Crystal & Case & Method & Remark & C_Q(⁶⁷Zn) [MHz] & Quadrupolar asymmetry parameter η_Q \\
\hline
InGaZnO₄ quenched into the amorphous state at 270 K ps⁻¹ & Zn atom (bonded to 4 O; 3.25 Å from the defect) at an O vacancy (charge +2; the missing O was bonded to 3 In and 1 Zn; nearest metals In at 1.8 Å, Zn at 2.2 Å, In at 2.4 Å, In at 2.6 Å and Zn at 3.3 Å) & r2SCAN & such values missed their lab check; a learned potential made the glass; includes a lasting rearrangement of the glass & 21.3 & 0.70 \\